DFT results

We ran r2SCAN+U on Ni2FeRuO6 in R3 and found that its fraction of the spin-twist energy cost canceled by competing exchange interactions is 5 %.